{"compound": "Cd₂PbSnSeTe₃", "space_group": "Pm", "method": "LDA", "ΔH_f [eV/atom]": -0.29}
{"compound": "Bi₂CaS₃O", "space_group": "Cm", "method": "LDA", "ΔH_f [eV/atom]": -1.11}
{"compound": "lanthanum fluoride sulfide (LaSF)", "space_group": "P6̄m2", "method": "RPA@r2SCAN", "ΔH_f [eV/atom]": -3.31}
{"compound": "NaLaAuBi", "space_group": "F-43m", "method": "PET-OMat-S (machine-learned potential)", "ΔH_f [eV/atom]": -0.67}